Relaxed structures from a DFT study of W on Si's site at the Si core of the basal 30° Shockley partial in SiC (P63mc)

They can include metastable forms and reference structures, such as a clean host or a free molecule. Learned potentials proposed many of the starting structures, and made any amorphous part.

The defect in the perfect supercell (C448Si447W, charge -1, net moment 3 μB), relaxed in r2SCAN:
896
Lattice="18.6574 -20.1532 -1.5388 18.6574 20.1532 1.5388 0 0 12.3107" pbc="T T T"
Si 18.657 -20.129 -1.538
Si 17.77 -17.627 0
C 17.767 -15.73 0
Si 15.992 -15.113 0
Si 21.324 -15.112 0
C 15.991 -13.223 0
C 21.324 -13.222 0
Si 14.215 -12.595 0
Si 19.546 -12.594 0
Si 24.877 -12.595 0
C 14.215 -10.7 0
C 19.546 -10.698 0
C 24.876 -10.7 0
Si 10.661 -10.078 0
Si 15.992 -10.076 0
Si 21.323 -10.076 0
Si 26.653 -10.078 0
C 10.663 -8.19 0
C 15.992 -8.188 0
C 21.323 -8.187 0
C 26.653 -8.189 0
Si 7.108 -7.56 0
Si 12.438 -7.558 0
Si 17.769 -7.557 0
Si 23.099 -7.558 0
Si 28.43 -7.558 0
C 7.115 -5.667 -0.001
C 12.441 -5.664 0
C 17.77 -5.663 0
C 23.099 -5.663 0
C 28.428 -5.664 0
Si 5.333 -5.046 0.004
Si 10.663 -5.04 0
Si 15.993 -5.039 0
Si 21.323 -5.039 0
Si 26.653 -5.04 0
Si 31.985 -5.04 -0.001
C 5.366 -3.155 -0.013
C 10.667 -3.151 -0.001
C 15.994 -3.151 0
C 21.322 -3.151 0
C 26.65 -3.151 0
C 31.978 -3.151 0
Si 3.596 -2.517 -0.008
Si 8.889 -2.521 -0.001
Si 14.217 -2.52 0
Si 19.546 -2.52 0
Si 24.875 -2.52 0
Si 30.205 -2.52 0.001
C 3.559 -0.619 0
C 8.888 -0.625 0
C 14.217 -0.626 0
C 19.546 -0.626 0
C 24.875 -0.626 0
C 30.204 -0.625 0
C 35.534 -0.619 -0.003
Si 5.332 0 0
Si 10.662 -0.002 0
Si 15.993 -0.002 0
Si 21.323 -0.002 0
Si 26.653 -0.002 0
Si 31.984 -0.002 0
C 18.576 16.958 1.405
Si 18.657 -20.129 1.538
Si 20.433 -17.628 1.538
C 15.103 -15.736 1.54
C 20.434 -15.73 1.539
Si 18.656 -15.112 1.54
C 13.326 -13.226 1.539
C 18.657 -13.222 1.539
C 23.989 -13.223 1.54
Si 16.88 -12.594 1.539
Si 22.211 -12.594 1.539
C 11.55 -10.702 1.539
C 16.88 -10.699 1.539
C 22.211 -10.699 1.539
Si 13.326 -10.077 1.539
Si 18.657 -10.076 1.539
Si 23.988 -10.077 1.539
C 7.998 -8.192 1.539
C 13.328 -8.188 1.539
C 18.657 -8.187 1.539
C 23.988 -8.188 1.539
C 29.317 -8.19 1.539
Si 9.773 -7.559 1.539
Si 15.104 -7.558 1.539
Si 20.434 -7.557 1.539
Si 25.765 -7.558 1.539
C 9.778 -5.665 1.539
C 15.105 -5.663 1.539
C 20.434 -5.662 1.539
C 25.764 -5.663 1.539
C 31.093 -5.664 1.539
Si 7.999 -5.042 1.539
Si 13.328 -5.04 1.539
Si 18.658 -5.039 1.539
Si 23.988 -5.039 1.539
Si 29.319 -5.04 1.539
C 8.007 -3.152 1.539
C 13.33 -3.151 1.539
C 18.658 -3.151 1.539
C 23.986 -3.151 1.539
C 29.314 -3.151 1.539
Si 6.227 -2.522 1.539
Si 11.552 -2.521 1.539
Si 16.881 -2.52 1.539
Si 22.211 -2.52 1.539
Si 27.54 -2.52 1.539
Si 32.872 -2.52 1.539
C 6.223 -0.624 1.539
C 11.552 -0.626 1.539
C 16.881 -0.626 1.539
C 22.21 -0.626 1.539
C 27.54 -0.625 1.539
C 32.87 -0.623 1.539
C 0.887 -0.472 1.539
Si 2.665 0.023 1.539
Si 7.997 -0.002 1.539
Si 13.327 -0.002 1.539
Si 18.658 -0.002 1.539
Si 23.988 -0.002 1.539
Si 29.318 -0.002 1.539
Si 34.653 0 1.539
C 2.681 1.916 1.539
C 7.999 1.889 1.539
C 13.328 1.886 1.539
C 18.658 1.886 1.539
C 23.988 1.886 1.539
C 29.317 1.888 1.539
C 34.648 1.893 1.539
Si 4.448 2.531 1.539
Si 9.774 2.518 1.539
Si 15.104 2.517 1.539
Si 20.434 2.518 1.539
Si 25.765 2.518 1.539
Si 31.096 2.518 1.539
C 4.449 4.425 1.539
C 9.774 4.413 1.539
C 15.104 4.411 1.539
C 20.434 4.411 1.539
C 25.765 4.412 1.539
C 31.095 4.414 1.539
Si 7.997 5.037 1.539
Si 13.327 5.036 1.539
Si 18.657 5.035 1.539
Si 23.988 5.036 1.539
Si 29.319 5.037 1.539
C 7.996 6.927 1.539
C 13.326 6.923 1.539
C 18.657 6.922 1.539
C 23.988 6.923 1.539
C 29.319 6.926 1.539
Si 11.55 7.556 1.539
Si 16.881 7.555 1.539
Si 22.211 7.555 1.539
Si 27.542 7.556 1.539
C 16.88 9.446 1.539
C 22.212 9.447 1.538
C 11.549 9.45 1.539
C 27.542 9.45 1.539
Si 13.327 10.074 1.539
Si 18.658 10.074 1.539
Si 23.988 10.072 1.537
C 13.325 11.962 1.539
C 18.656 11.957 1.538
C 23.992 11.956 1.536
Si 15.105 12.593 1.539
Si 20.436 12.593 1.536
C 15.1 14.488 1.539
C 20.44 14.476 1.529
Si 16.852 17.637 1.509
C 18.648 -18.237 1.552
Si 18.663 15.111 1.551
Si 17.765 -17.622 3.083
C 17.765 -15.727 3.082
Si 15.99 -15.112 3.079
Si 21.322 -15.113 3.078
C 15.99 -13.222 3.078
C 21.323 -13.223 3.078
Si 14.214 -12.595 3.078
Si 19.546 -12.594 3.078
Si 24.877 -12.595 3.078
C 14.215 -10.7 3.078
C 19.546 -10.698 3.078
C 24.877 -10.7 3.078
Si 10.661 -10.078 3.078
Si 15.992 -10.077 3.078
Si 21.323 -10.076 3.078
Si 26.653 -10.077 3.078
C 10.663 -8.19 3.078
C 15.992 -8.188 3.078
C 21.323 -8.187 3.078
C 26.653 -8.189 3.078
Si 7.108 -7.56 3.078
Si 12.438 -7.558 3.078
Si 17.769 -7.557 3.078
Si 23.1 -7.557 3.078
Si 28.43 -7.558 3.078
C 7.115 -5.667 3.079
C 12.441 -5.664 3.078
C 17.77 -5.662 3.078
C 23.099 -5.663 3.078
C 28.428 -5.664 3.078
Si 5.333 -5.046 3.074
Si 10.663 -5.04 3.078
Si 15.993 -5.039 3.078
Si 21.323 -5.039 3.078
Si 26.653 -5.04 3.078
Si 31.985 -5.04 3.079
C 5.366 -3.155 3.091
C 10.667 -3.151 3.078
C 15.994 -3.151 3.078
C 21.322 -3.151 3.077
C 26.65 -3.151 3.077
C 31.978 -3.151 3.078
Si 3.596 -2.517 3.085
Si 8.889 -2.521 3.079
Si 14.217 -2.52 3.078
Si 19.546 -2.52 3.078
Si 24.875 -2.52 3.078
Si 30.205 -2.52 3.077
C 3.559 -0.62 3.078
C 8.888 -0.625 3.078
C 14.217 -0.626 3.078
C 19.546 -0.626 3.078
C 24.875 -0.626 3.078
C 30.204 -0.625 3.078
C 35.534 -0.619 3.081
Si 5.332 0 3.077
Si 10.662 -0.002 3.078
Si 15.993 -0.002 3.078
Si 21.323 -0.002 3.078
Si 26.653 -0.002 3.078
Si 31.984 -0.002 3.078
C 5.335 1.892 3.078
C 10.663 1.887 3.078
C 15.993 1.886 3.078
C 21.323 1.886 3.078
C 26.652 1.887 3.078
C 31.983 1.889 3.078
Si 7.109 2.519 3.078
Si 12.439 2.518 3.078
Si 17.769 2.517 3.078
Si 23.1 2.518 3.078
Si 28.43 2.518 3.078
Si 33.761 2.52 3.078
C 7.11 4.415 3.078
C 12.439 4.412 3.078
C 17.769 4.411 3.078
C 23.1 4.411 3.078
C 28.43 4.413 3.078
Si 5.333 5.041 3.078
Si 10.662 5.037 3.078
Si 15.992 5.035 3.078
Si 21.323 5.036 3.078
Si 26.654 5.036 3.078
Si 31.984 5.038 3.078
C 10.661 6.925 3.078
C 15.992 6.922 3.078
C 21.323 6.922 3.078
C 26.654 6.924 3.078
Si 8.885 7.557 3.078
Si 14.214 7.555 3.078
Si 19.546 7.555 3.078
Si 24.876 7.555 3.078
Si 30.207 7.557 3.078
C 14.213 9.447 3.078
C 19.546 9.446 3.078
C 24.877 9.448 3.078
C 8.884 9.452 3.078
Si 10.661 10.075 3.078
Si 15.991 10.072 3.078
Si 21.323 10.075 3.078
Si 26.653 10.074 3.078
C 15.988 11.954 3.078
C 21.325 11.958 3.078
Si 12.439 12.595 3.078
Si 17.765 12.592 3.078
Si 23.106 12.589 3.078
C 17.756 14.476 3.078
C 23.113 14.466 3.078
Si 15.995 15.113 3.078
Si 21.31 15.111 3.078
C 15.99 17.006 3.078
C 21.486 16.956 3.078
W 19.549 17.586 3.078
C 18.655 -18.26 4.618
Si 20.433 -17.633 4.616
C 15.101 -15.737 4.617
C 20.433 -15.735 4.617
Si 18.656 -15.111 4.618
C 13.326 -13.226 4.617
C 18.658 -13.221 4.617
C 23.988 -13.226 4.617
Si 16.88 -12.594 4.617
Si 22.211 -12.595 4.617
C 11.55 -10.701 4.617
C 16.881 -10.699 4.617
C 22.211 -10.699 4.617
Si 13.326 -10.077 4.617
Si 18.658 -10.076 4.617
Si 23.988 -10.077 4.617
C 7.998 -8.191 4.617
C 13.328 -8.189 4.617
C 18.658 -8.187 4.617
C 23.987 -8.188 4.617
C 29.317 -8.19 4.617
Si 9.774 -7.558 4.617
Si 15.104 -7.557 4.617
Si 20.434 -7.557 4.617
Si 25.765 -7.558 4.616
C 9.778 -5.664 4.618
C 15.105 -5.663 4.617
C 20.434 -5.662 4.616
C 25.763 -5.663 4.616
C 31.092 -5.665 4.617
Si 7.999 -5.04 4.617
Si 13.328 -5.04 4.617
Si 18.658 -5.039 4.617
Si 23.988 -5.039 4.616
Si 29.318 -5.04 4.616
C 8.01 -3.152 4.622
C 13.33 -3.151 4.617
C 18.658 -3.151 4.616
C 23.986 -3.151 4.616
C 29.313 -3.151 4.616
Si 6.234 -2.522 4.623
Si 11.553 -2.521 4.617
Si 16.882 -2.52 4.617
Si 22.211 -2.52 4.616
Si 27.54 -2.52 4.616
Si 32.858 -2.522 4.625
C 0.886 -0.619 4.618
C 6.224 -0.624 4.618
C 11.552 -0.625 4.617
C 16.881 -0.626 4.617
C 22.21 -0.626 4.616
C 27.539 -0.625 4.617
C 32.867 -0.625 4.618
Si 2.663 0 4.613
Si 7.998 -0.002 4.617
Si 13.328 -0.002 4.617
Si 18.658 -0.002 4.617
Si 23.987 -0.002 4.616
Si 29.317 -0.002 4.617
Si 34.648 0.001 4.617
C 2.665 1.893 4.616
C 7.999 1.888 4.617
C 13.328 1.886 4.617
C 18.658 1.886 4.617
C 23.988 1.886 4.616
C 29.317 1.888 4.617
C 34.646 1.893 4.619
Si 4.442 2.52 4.616
Si 9.774 2.518 4.617
Si 15.104 2.517 4.617
Si 20.434 2.518 4.617
Si 25.765 2.518 4.616
Si 31.095 2.518 4.617
C 4.443 4.417 4.616
C 9.774 4.413 4.617
C 15.104 4.411 4.617
C 20.434 4.411 4.617
C 25.765 4.412 4.617
C 31.095 4.414 4.617
Si 7.997 5.037 4.617
Si 13.327 5.036 4.617
Si 18.657 5.035 4.616
Si 23.988 5.036 4.617
Si 29.319 5.037 4.617
C 7.996 6.927 4.617
C 13.326 6.923 4.617
C 18.657 6.922 4.616
C 23.988 6.923 4.617
C 29.318 6.926 4.617
Si 11.55 7.556 4.617
Si 16.881 7.555 4.617
Si 22.211 7.555 4.616
Si 27.542 7.556 4.617
C 16.88 9.446 4.617
C 22.212 9.447 4.617
C 11.549 9.45 4.617
C 27.542 9.45 4.617
Si 13.327 10.074 4.617
Si 18.658 10.074 4.617
Si 23.988 10.072 4.618
C 13.325 11.962 4.617
C 18.656 11.957 4.618
C 23.992 11.956 4.62
Si 15.105 12.593 4.616
Si 20.436 12.593 4.62
C 15.1 14.488 4.617
C 20.44 14.476 4.626
Si 18.663 15.111 4.605
Si 16.852 17.637 4.646
C 18.576 16.957 4.751
Si 17.768 -17.632 6.155
C 17.767 -15.735 6.155
Si 15.991 -15.114 6.155
Si 21.322 -15.115 6.155
C 15.991 -13.224 6.155
C 21.323 -13.224 6.155
Si 14.215 -12.595 6.155
Si 19.547 -12.593 6.155
Si 24.877 -12.596 6.155
C 14.215 -10.7 6.155
C 19.546 -10.698 6.155
C 24.876 -10.701 6.155
Si 10.661 -10.078 6.156
Si 15.992 -10.077 6.155
Si 21.323 -10.076 6.155
Si 26.653 -10.078 6.155
C 10.663 -8.19 6.156
C 15.993 -8.188 6.155
C 21.323 -8.187 6.155
C 26.652 -8.189 6.155
Si 7.107 -7.558 6.155
Si 12.439 -7.558 6.156
Si 17.769 -7.557 6.155
Si 23.1 -7.557 6.155
Si 28.43 -7.559 6.155
C 7.11 -5.664 6.156
C 12.441 -5.663 6.156
C 17.77 -5.662 6.155
C 23.099 -5.663 6.155
C 28.427 -5.664 6.155
Si 5.33 -5.039 6.154
Si 10.664 -5.04 6.156
Si 15.993 -5.039 6.155
Si 21.323 -5.039 6.155
Si 26.652 -5.04 6.155
Si 31.981 -5.041 6.156
C 5.335 -3.15 6.156
C 10.668 -3.151 6.157
C 15.994 -3.151 6.155
C 21.322 -3.151 6.155
C 26.649 -3.151 6.155
C 31.969 -3.152 6.16
Si 3.554 -2.519 6.154
Si 8.891 -2.52 6.158
Si 14.217 -2.52 6.155
Si 19.546 -2.52 6.155
Si 24.875 -2.52 6.155
Si 30.2 -2.521 6.158
C 3.555 -0.622 6.155
C 8.889 -0.625 6.156
C 14.217 -0.626 6.155
C 19.546 -0.626 6.155
C 24.875 -0.626 6.155
C 30.202 -0.625 6.156
C 35.535 -0.624 6.156
Si -0.001 0.001 6.155
Si 5.331 -0.002 6.155
Si 10.663 -0.002 6.156
Si 15.993 -0.002 6.155
Si 21.323 -0.002 6.155
Si 26.652 -0.002 6.155
Si 31.982 -0.002 6.156
C 5.332 1.889 6.155
C 10.663 1.887 6.156
C 15.993 1.886 6.155
C 21.323 1.886 6.155
C 26.652 1.887 6.155
C 31.981 1.889 6.156
Si 7.107 2.518 6.155
Si 12.439 2.518 6.156
Si 17.769 2.517 6.155
Si 23.1 2.518 6.155
Si 28.43 2.518 6.155
Si 33.759 2.52 6.156
C 7.108 4.414 6.155
C 12.439 4.412 6.156
C 17.769 4.411 6.155
C 23.1 4.411 6.155
C 28.429 4.413 6.155
Si 5.33 5.037 6.155
Si 10.662 5.036 6.156
Si 15.992 5.036 6.155
Si 21.323 5.036 6.155
Si 26.653 5.036 6.155
Si 31.983 5.038 6.156
C 10.661 6.925 6.155
C 15.992 6.922 6.155
C 21.323 6.922 6.156
C 26.654 6.924 6.155
Si 8.885 7.557 6.155
Si 14.215 7.555 6.155
Si 19.546 7.555 6.155
Si 24.877 7.555 6.156
Si 30.207 7.557 6.155
C 14.213 9.447 6.155
C 19.546 9.446 6.155
C 24.878 9.448 6.157
C 8.884 9.451 6.155
Si 10.661 10.075 6.155
Si 15.991 10.072 6.155
Si 21.323 10.072 6.156
Si 26.653 10.075 6.156
C 15.987 11.955 6.156
C 21.325 11.955 6.158
Si 12.438 12.594 6.155
Si 17.766 12.589 6.16
Si 23.098 12.594 6.155
C 17.761 14.466 6.163
C 23.102 14.489 6.155
Si 15.993 15.107 6.158
Si 21.32 15.114 6.151
C 15.961 16.998 6.174
C 21.323 17.006 6.153
Si 19.532 17.637 6.188
C 18.655 -18.26 7.693
Si 20.433 -17.633 7.695
C 15.101 -15.737 7.693
C 20.433 -15.735 7.694
Si 18.656 -15.111 7.693
C 13.326 -13.226 7.694
C 18.658 -13.221 7.693
C 23.988 -13.226 7.694
Si 16.88 -12.594 7.694
Si 22.211 -12.595 7.694
C 11.55 -10.702 7.694
C 16.881 -10.699 7.694
C 22.211 -10.699 7.694
Si 13.326 -10.077 7.694
Si 18.658 -10.076 7.694
Si 23.988 -10.077 7.694
C 7.998 -8.19 7.694
C 13.328 -8.189 7.694
C 18.658 -8.187 7.694
C 23.987 -8.188 7.694
C 29.316 -8.191 7.694
Si 9.773 -7.558 7.694
Si 15.104 -7.558 7.694
Si 20.434 -7.557 7.694
Si 25.765 -7.558 7.694
C 9.776 -5.664 7.694
C 15.106 -5.663 7.694
C 20.434 -5.662 7.694
C 25.763 -5.663 7.694
C 31.089 -5.666 7.694
Si 7.997 -5.039 7.694
Si 13.329 -5.04 7.694
Si 18.658 -5.039 7.694
Si 23.988 -5.039 7.694
Si 29.316 -5.04 7.694
C 8.001 -3.15 7.694
C 13.332 -3.151 7.694
C 18.658 -3.151 7.694
C 23.986 -3.151 7.694
C 29.308 -3.152 7.694
Si 6.22 -2.52 7.694
Si 11.555 -2.52 7.694
Si 16.882 -2.52 7.694
Si 22.211 -2.52 7.694
Si 27.537 -2.52 7.694
Si 32.866 -2.522 7.694
C 0.887 -0.624 7.694
C 6.222 -0.624 7.694
C 11.553 -0.625 7.694
C 16.881 -0.626 7.694
C 22.21 -0.626 7.694
C 27.538 -0.625 7.694
C 32.869 -0.625 7.694
Si 2.664 -0.002 7.694
Si 7.997 -0.002 7.694
Si 13.328 -0.002 7.694
Si 18.658 -0.002 7.694
Si 23.987 -0.002 7.694
Si 29.316 -0.001 7.694
Si 34.648 -0.002 7.694
C 2.665 1.89 7.694
C 7.997 1.888 7.694
C 13.328 1.886 7.694
C 18.658 1.886 7.694
C 23.988 1.886 7.694
C 29.316 1.888 7.694
C 34.647 1.89 7.694
Si 4.441 2.518 7.694
Si 9.773 2.518 7.694
Si 15.104 2.518 7.694
Si 20.434 2.517 7.694
Si 25.765 2.518 7.694
Si 31.094 2.519 7.694
C 4.442 4.415 7.694
C 9.773 4.413 7.694
C 15.104 4.411 7.694
C 20.434 4.41 7.694
C 25.765 4.412 7.694
C 31.093 4.414 7.694
Si 7.996 5.037 7.694
Si 13.327 5.036 7.694
Si 18.657 5.035 7.694
Si 23.988 5.036 7.694
Si 29.318 5.037 7.694
C 7.996 6.926 7.694
C 13.326 6.923 7.694
C 18.657 6.921 7.694
C 23.988 6.923 7.694
C 29.318 6.926 7.694
Si 11.55 7.556 7.694
Si 16.881 7.555 7.694
Si 22.212 7.555 7.695
Si 27.542 7.556 7.694
C 11.549 9.45 7.694
C 16.88 9.447 7.694
C 22.213 9.447 7.695
C 27.543 9.45 7.694
Si 13.326 10.074 7.694
Si 18.659 10.072 7.695
Si 23.988 10.075 7.694
C 13.324 11.961 7.694
C 18.659 11.954 7.696
C 23.989 11.962 7.695
Si 15.103 12.592 7.694
Si 20.434 12.594 7.693
C 15.096 14.485 7.696
C 20.433 14.488 7.694
Si 18.651 15.107 7.691
C 18.651 16.998 7.717
Si 16.875 17.631 7.697
Si 17.765 -17.622 9.228
C 17.765 -15.727 9.228
Si 15.99 -15.112 9.232
Si 21.322 -15.113 9.233
C 15.99 -13.222 9.233
C 21.323 -13.223 9.232
Si 14.214 -12.595 9.233
Si 19.546 -12.594 9.233
Si 24.877 -12.595 9.232
C 14.215 -10.7 9.233
C 19.546 -10.698 9.233
C 24.876 -10.7 9.233
Si 10.661 -10.078 9.233
Si 15.992 -10.077 9.233
Si 21.323 -10.076 9.233
Si 26.653 -10.078 9.233
C 10.663 -8.19 9.233
C 15.993 -8.188 9.233
C 21.323 -8.187 9.233
C 26.652 -8.189 9.233
Si 7.107 -7.558 9.233
Si 12.439 -7.558 9.233
Si 17.769 -7.557 9.233
Si 23.1 -7.557 9.233
Si 28.43 -7.558 9.233
C 7.11 -5.664 9.233
C 12.441 -5.663 9.233
C 17.77 -5.663 9.233
C 23.099 -5.663 9.233
C 28.427 -5.664 9.234
Si 5.33 -5.039 9.235
Si 10.664 -5.04 9.233
Si 15.993 -5.039 9.233
Si 21.323 -5.039 9.233
Si 26.652 -5.04 9.233
Si 31.981 -5.041 9.232
C 5.335 -3.15 9.232
C 10.668 -3.151 9.231
C 15.994 -3.151 9.233
C 21.322 -3.151 9.233
C 26.649 -3.151 9.234
C 31.969 -3.152 9.228
Si 3.554 -2.519 9.234
Si 8.891 -2.52 9.231
Si 14.217 -2.52 9.233
Si 19.546 -2.52 9.233
Si 24.875 -2.52 9.233
Si 30.2 -2.521 9.231
C 3.555 -0.622 9.234
C 8.889 -0.625 9.232
C 14.217 -0.626 9.233
C 19.546 -0.626 9.233
C 24.875 -0.626 9.233
C 30.202 -0.625 9.232
C 35.535 -0.624 9.232
Si -0.001 0.001 9.234
Si 5.33 -0.002 9.233
Si 10.663 -0.002 9.233
Si 15.993 -0.002 9.233
Si 21.323 -0.002 9.233
Si 26.652 -0.002 9.233
Si 31.982 -0.002 9.233
C 5.332 1.889 9.233
C 10.663 1.887 9.233
C 15.993 1.886 9.233
C 21.323 1.886 9.233
C 26.652 1.887 9.233
C 31.981 1.889 9.232
Si 7.107 2.518 9.233
Si 12.439 2.518 9.233
Si 17.769 2.517 9.233
Si 23.1 2.517 9.233
Si 28.43 2.518 9.233
Si 33.759 2.52 9.232
C 7.108 4.414 9.233
C 12.439 4.412 9.233
C 17.769 4.411 9.233
C 23.1 4.411 9.233
C 28.429 4.413 9.233
Si 5.33 5.037 9.233
Si 10.662 5.036 9.233
Si 15.992 5.036 9.233
Si 21.323 5.035 9.233
Si 26.653 5.036 9.233
Si 31.983 5.038 9.233
C 10.661 6.925 9.233
C 15.992 6.922 9.233
C 21.323 6.921 9.233
C 26.653 6.924 9.233
Si 8.884 7.557 9.233
Si 14.215 7.555 9.233
Si 19.547 7.554 9.233
Si 24.876 7.556 9.233
Si 30.207 7.557 9.233
C 14.214 9.448 9.233
C 19.547 9.444 9.233
C 24.878 9.45 9.233
C 8.884 9.451 9.233
Si 10.661 10.075 9.233
Si 15.992 10.073 9.233
Si 21.323 10.074 9.233
Si 26.653 10.075 9.233
C 15.99 11.958 9.233
C 21.324 11.961 9.233
Si 12.437 12.594 9.233
Si 17.769 12.591 9.233
Si 23.099 12.596 9.233
C 17.764 14.483 9.233
C 23.1 14.49 9.233
Si 15.989 15.109 9.233
Si 21.318 15.114 9.233
C 15.982 16.999 9.233
C 21.324 17.004 9.233
Si 19.542 17.63 9.233
C 18.651 16.998 10.749
C 18.648 -18.236 10.758
Si 20.433 -17.628 10.773
C 15.103 -15.736 10.771
C 20.434 -15.73 10.771
Si 18.656 -15.112 10.771
C 13.326 -13.226 10.772
C 18.657 -13.222 10.771
C 23.989 -13.223 10.771
Si 16.88 -12.594 10.772
Si 22.211 -12.594 10.772
C 11.55 -10.701 10.772
C 16.88 -10.699 10.772
C 22.211 -10.699 10.772
Si 13.326 -10.077 10.772
Si 18.657 -10.076 10.772
Si 23.988 -10.077 10.772
C 7.998 -8.191 10.771
C 13.328 -8.188 10.772
C 18.657 -8.187 10.772
C 23.988 -8.188 10.772
C 29.317 -8.19 10.772
Si 9.774 -7.558 10.771
Si 15.104 -7.557 10.772
Si 20.434 -7.557 10.772
Si 25.765 -7.558 10.772
C 9.778 -5.664 10.771
C 15.105 -5.663 10.772
C 20.434 -5.662 10.772
C 25.763 -5.663 10.772
C 31.092 -5.665 10.772
Si 7.999 -5.04 10.771
Si 13.328 -5.04 10.772
Si 18.658 -5.039 10.772
Si 23.988 -5.039 10.772
Si 29.318 -5.04 10.772
C 8.01 -3.152 10.767
C 13.33 -3.151 10.772
C 18.658 -3.151 10.772
C 23.986 -3.151 10.772
C 29.313 -3.151 10.772
Si 6.234 -2.522 10.766
Si 11.553 -2.521 10.771
Si 16.882 -2.52 10.772
Si 22.211 -2.52 10.772
Si 27.54 -2.52 10.772
Si 32.858 -2.522 10.764
C 0.886 -0.619 10.77
C 6.224 -0.624 10.771
C 11.552 -0.625 10.772
C 16.881 -0.626 10.772
C 22.21 -0.626 10.772
C 27.539 -0.625 10.772
C 32.867 -0.625 10.77
Si 2.663 0 10.776
Si 7.998 -0.002 10.771
Si 13.328 -0.002 10.772
Si 18.658 -0.002 10.772
Si 23.987 -0.002 10.772
Si 29.317 -0.002 10.772
Si 34.648 0.001 10.771
C 2.665 1.893 10.772
C 7.999 1.888 10.771
C 13.328 1.886 10.772
C 18.658 1.886 10.772
C 23.988 1.886 10.772
C 29.317 1.888 10.772
C 34.646 1.893 10.769
Si 4.442 2.52 10.773
Si 9.774 2.518 10.772
Si 15.104 2.517 10.772
Si 20.434 2.517 10.772
Si 25.765 2.518 10.772
Si 31.095 2.518 10.772
C 4.443 4.417 10.772
C 9.774 4.413 10.772
C 15.104 4.411 10.772
C 20.434 4.41 10.772
C 25.765 4.412 10.772
C 31.095 4.414 10.772
Si 7.997 5.037 10.771
Si 13.327 5.036 10.772
Si 18.657 5.035 10.772
Si 23.988 5.036 10.772
Si 29.319 5.037 10.772
C 7.996 6.927 10.771
C 13.326 6.923 10.772
C 18.657 6.921 10.772
C 23.988 6.923 10.772
C 29.319 6.926 10.772
Si 11.55 7.556 10.772
Si 16.881 7.555 10.772
Si 22.212 7.555 10.771
Si 27.542 7.556 10.772
C 11.549 9.45 10.772
C 16.88 9.447 10.772
C 22.213 9.447 10.771
C 27.543 9.45 10.772
Si 13.326 10.074 10.772
Si 18.659 10.072 10.771
Si 23.988 10.075 10.772
C 13.324 11.961 10.772
C 18.659 11.954 10.77
C 23.989 11.962 10.771
Si 15.103 12.592 10.772
Si 20.434 12.594 10.773
C 15.096 14.485 10.77
C 20.433 14.488 10.772
Si 18.651 15.107 10.775
Si 16.875 17.631 10.769
C 5.335 1.892 12.31
C 10.663 1.887 12.311
C 15.993 1.886 12.311
C 21.323 1.886 12.311
C 26.652 1.887 12.311
C 31.983 1.889 12.31
Si 7.109 2.519 12.31
Si 12.439 2.518 12.311
Si 17.769 2.517 12.311
Si 23.1 2.518 12.311
Si 28.43 2.518 12.311
Si 33.761 2.52 12.31
C 7.11 4.415 12.31
C 12.439 4.412 12.311
C 17.769 4.411 12.311
C 23.1 4.411 12.311
C 28.43 4.413 12.311
Si 5.333 5.041 12.31
Si 10.662 5.036 12.311
Si 15.992 5.036 12.311
Si 21.323 5.036 12.311
Si 26.654 5.036 12.311
Si 31.984 5.038 12.311
C 10.661 6.925 12.311
C 15.992 6.922 12.311
C 21.323 6.922 12.31
C 26.654 6.924 12.311
Si 8.884 7.557 12.31
Si 14.215 7.555 12.311
Si 19.546 7.555 12.311
Si 24.877 7.555 12.31
Si 30.207 7.557 12.311
C 14.213 9.447 12.311
C 19.546 9.446 12.311
C 24.878 9.448 12.309
C 8.884 9.452 12.311
Si 10.661 10.075 12.311
Si 15.991 10.072 12.311
Si 21.324 10.072 12.31
Si 26.653 10.075 12.31
C 15.987 11.955 12.31
C 21.325 11.955 12.308
Si 12.438 12.594 12.311
Si 17.766 12.589 12.306
Si 23.098 12.594 12.311
C 17.761 14.466 12.303
C 23.102 14.489 12.311
Si 15.993 15.107 12.308
Si 21.32 15.114 12.315
C 15.961 16.998 12.292
C 21.323 17.006 12.313
Si 19.532 17.637 12.278
